First-principles data

Crystal; Space group; Theory; Remark; Energy of mixing from Sn2S3Se and Sn2S3Te in the R-3m structure [meV/atom]
ordered SnS1.5Te0.25Se0.25; R3m; PBEsol+D3(BJ); doubtful: it includes the strain energy of another functional's geometry; 3.698